Simulation summary

tetragonal germania, scandium substitutional on germanium (ScGe), charge 0, spin 1/2, about Cs symmetry, nucleus: O with 3 Ge at 1.89 to 1.91 Å, 2.61 Å from the atom with the most spin, mean of 2 alike by PBEsol on HSE06 geometries => ¹⁷O isotropic hyperfine coupling constant -2.40 MHz, A_dip(¹⁷O) (A∥ = A_iso + 2A_dip) -6.80 MHz, CQ(¹⁷O) 7.01 MHz, spin-up minus spin-down electron count in the atom's Voronoi cell 0.041 electrons
c-indium(III) oxide, osmium substitutional on indium (OsIn), charge +1, spin 1, on the In site with 6 O at a mean 2.18 Å, about Ci symmetry, nucleus: O with 1 Os at 1.99 Å and 3 In at 2.22 to 2.29 Å, 1.99 Å from the atom with the most spin, mean of 2 alike by HSE06 hybrid DFT => ¹⁷O isotropic hyperfine coupling constant -2.05 MHz, A_dip(¹⁷O) (A∥ = A_iso + 2A_dip) 4.23 MHz, CQ(¹⁷O) -2.89 MHz, quadrupolar asymmetry parameter ηQ 0.54, spin-up minus spin-down electron count in the atom's Voronoi cell 0.103 electrons, s contribution to the site's PAW-sphere spin magnetisation 0.001 electrons
magnesium oxide (MgO), titanium–vacancy defect pair (TiMg–VO), charge 0, spin 1, about C4v symmetry, nucleus: O with 6 Mg at 2.10 to 2.11 Å, 4.59 Å from the atom with the most spin, mean of 4 alike by PBEsol on HSE06 geometries => ¹⁷O isotropic hyperfine coupling constant 1.99 MHz, A_dip(¹⁷O) (A∥ = A_iso + 2A_dip) 0.12 MHz, CQ(¹⁷O) -0.17 MHz, spin-up minus spin-down electron count in the atom's Voronoi cell -0.002 electrons
sinoite (disilicon dinitride oxide), carbon–carbon defect pair (CN–CN), charge 0, spin 1, about C1 symmetry, nucleus: O with 2 Si at 1.62 Å, 2.77 Å from the atom with the most spin by HSE06 hybrid DFT => ¹⁷O isotropic hyperfine coupling constant -13.0 MHz, A_dip(¹⁷O) (A∥ = A_iso + 2A_dip) 1.19 MHz, CQ(¹⁷O) -5.06 MHz, quadrupolar asymmetry parameter ηQ 0.15, spin-up minus spin-down electron count in the atom's Voronoi cell 0.030 electrons, s contribution to the site's PAW-sphere spin magnetisation 0.003 electrons
beta-gallium(III) oxide, calcium–gallium defect pair (Ca_Ga–Ga_i), charge +1, spin 1/2, on the Ga site with 6 O at a mean 2.00 Å, about C1 symmetry, nucleus: O with 3 Ga at 1.82 to 1.84 Å, 1.82 Å from the atom with the most spin by HSE06 hybrid DFT (remark: this charge is never the stable one) => ¹⁷O isotropic hyperfine coupling constant -83.2 MHz, A_dip(¹⁷O) (A∥ = A_iso + 2A_dip) -7.95 MHz, CQ(¹⁷O) 6.16 MHz, quadrupolar asymmetry parameter ηQ 0.02, spin-up minus spin-down electron count in the atom's Voronoi cell 0.056 electrons, s contribution to the site's PAW-sphere spin magnetisation 0.009 electrons
m-zirconium dioxide, niobium–fluorine defect pair (Nb_Zr–F_i), charge -2, spin 1, about C1 symmetry, nucleus: O with 2 Zr at 2.04 to 2.10 Å, 1 Nb at 2.18 Å and 1 F at 2.30 Å, 2.18 Å from the atom with the most spin by PBEsol on HSE06 geometries => ¹⁷O isotropic hyperfine coupling constant 0.93 MHz, A_dip(¹⁷O) (A∥ = A_iso + 2A_dip) 1.34 MHz, CQ(¹⁷O) 2.57 MHz, spin-up minus spin-down electron count in the atom's Voronoi cell 0.044 electrons
rutile (titanium dioxide), silver substitutional on titanium (AgTi), charge 0, spin 1/2, about D2h symmetry, nucleus: O with 2 Ti at 1.92 to 2.01 Å and 1 Ag at 2.01 Å, 2.01 Å from the atom with the most spin, mean of 4 alike by DD-PBE0 on HSE06 geometries (remark: this charge is never the stable one) => ¹⁷O isotropic hyperfine coupling constant -11.7 MHz, A_dip(¹⁷O) (A∥ = A_iso + 2A_dip) -6.39 MHz, CQ(¹⁷O) -8.28 MHz, spin-up minus spin-down electron count in the atom's Voronoi cell 0.036 electrons
HfO2 (space group Pca21), La on Hf's site, charge +2, spin 3/2, about C1 symmetry, nucleus: O with 3 Hf at 2.14 to 2.27 Å and 1 O at 2.29 Å, with the most spin by r²SCAN on HSE06 geometries (remark: a lower, rearranged state exists; the ground state is unsure; the defect's images may have set the spin's place; the electron may be partly the host's own; in a test radical the isotropic part was over 25% off the all-electron value) => ¹⁷O isotropic hyperfine coupling constant -28.0 MHz, A_dip(¹⁷O) (A∥ = A_iso + 2A_dip) -28.1 MHz
HZO (HfZrO4) (space group Pc, monoclinic), yttrium substitutional on hafnium (YHf), polar orthorhombic phase, Hf and Zr in alternate (001) planes, charge 0, spin 1/2, about C1 symmetry, nucleus: O with 2 Hf at 2.06 to 2.12 Å and 1 Zr at 2.18 Å, 2.7 Å from the atom with the most spin by PBEsol on HSE06 geometries (remark: a lower, rearranged state exists; the defect's images may have set the spin's place) => ¹⁷O isotropic hyperfine coupling constant -4.79 MHz, A_dip(¹⁷O) (A∥ = A_iso + 2A_dip) -11.8 MHz, CQ(¹⁷O) 0.77 MHz, spin-up minus spin-down electron count in the atom's Voronoi cell 0.075 electrons
IGZO (InGaZnO4) (space group P2/m, monoclinic), missing oxygen atom (VO), Ga and Zn ordered in rows, charge +1, spin 1/2, on the O site with 3 In and 1 Zn at a mean 2.12 Å, about Cs symmetry, nucleus: O with 2 Ga at 1.90 Å and 1 Zn at 1.94 Å, 3.21 Å from the atom with the most spin by r²SCAN on HSE06 geometries (remark: this charge is never the stable one; in a test radical the isotropic part was over 25% off the all-electron value) => ¹⁷O isotropic hyperfine coupling constant -25.9 MHz, A_dip(¹⁷O) (A∥ = A_iso + 2A_dip) -3.50 MHz
alpha-aluminum oxide, chlorine–germanium defect pair (ClO–GeAl), charge +1, spin 1/2, about C1 symmetry, nucleus: O with 3 Al at 1.85 to 2.01 Å and 1 Ge at 2.18 Å, 2.18 Å from the atom with the most spin by PBEsol on HSE06 geometries (remark: this charge is never the stable one) => ¹⁷O isotropic hyperfine coupling constant -45.1 MHz, A_dip(¹⁷O) (A∥ = A_iso + 2A_dip) -11.8 MHz, spin-up minus spin-down electron count in the atom's Voronoi cell 0.075 electrons
antiferrodistortive STO, cobalt substitutional on titanium (CoTi), charge 0, spin 1/2, about C1 symmetry, nucleus: O with 1 Co at 1.82 Å, 1 Ti at 2.16 Å and 4 Sr at 2.67 to 2.74 Å, 1.82 Å from the atom with the most spin by HSE06 hybrid DFT (remark: some of the distortion may be the host's own) => ¹⁷O isotropic hyperfine coupling constant -7.03 MHz, A_dip(¹⁷O) (A∥ = A_iso + 2A_dip) -16.8 MHz, CQ(¹⁷O) -8.06 MHz, quadrupolar asymmetry parameter ηQ 0.34, spin-up minus spin-down electron count in the atom's Voronoi cell 0.037 electrons, s contribution to the site's PAW-sphere spin magnetisation 0.001 electrons
zinc oxide (ZnO), aluminum–copper defect pair (AlZn–CuZn), charge +1, spin 1/2, about Cs symmetry, nucleus: O with 1 Cu at 1.92 Å and 3 Zn at 1.99 Å, 1.92 Å from the atom with the most spin by PBEsol on HSE06 geometries => ¹⁷O isotropic hyperfine coupling constant -29.3 MHz, A_dip(¹⁷O) (A∥ = A_iso + 2A_dip) -20.2 MHz, CQ(¹⁷O) -2.33 MHz, spin-up minus spin-down electron count in the atom's Voronoi cell 0.123 electrons
cubic yttria, aluminum substitutional on yttrium (AlY), charge +1, spin 1/2, on the Y site with 6 O at a mean 2.28 Å, about C1 symmetry, nucleus: O with 1 Al at 1.87 Å and 3 Y at 2.39 to 2.57 Å, 2.77 Å from the atom with the most spin by r²SCAN on HSE06 geometries (remark: in a test radical the isotropic part was over 25% off the all-electron value) => ¹⁷O isotropic hyperfine coupling constant -15.3 MHz, A_dip(¹⁷O) (A∥ = A_iso + 2A_dip) -18.2 MHz
hexagonal lanthana, aluminum–vacancy defect pair (AlLa–VO), charge +1, spin 1/2, on the O site with 6 La at a mean 2.73 Å, about Cs symmetry, nucleus: O with 1 Al at 1.80 Å and 3 La at 2.52 to 2.68 Å, 5.4 Å from the atom with the most spin, mean of 2 alike by r²SCAN on HSE06 geometries (remark: in a test radical the isotropic part was over 25% off the all-electron value) => ¹⁷O isotropic hyperfine coupling constant -7.71 MHz, A_dip(¹⁷O) (A∥ = A_iso + 2A_dip) -1.65 MHz
hafnon (hafnium silicate), lanthanum substitutional on hafnium (LaHf), charge 0, spin 1/2, about C1 symmetry, nucleus: O with 1 Si at 1.64 Å and 2 Hf at 2.12 to 2.27 Å, 2.7 Å from the atom with the most spin by HSE06 hybrid DFT (remark: the defect's images may have set the spin's place) => ¹⁷O isotropic hyperfine coupling constant -5.33 MHz, A_dip(¹⁷O) (A∥ = A_iso + 2A_dip) -2.16 MHz, CQ(¹⁷O) 3.34 MHz, quadrupolar asymmetry parameter ηQ 0.84, spin-up minus spin-down electron count in the atom's Voronoi cell 0.011 electrons, s contribution to the site's PAW-sphere spin magnetisation 0.001 electrons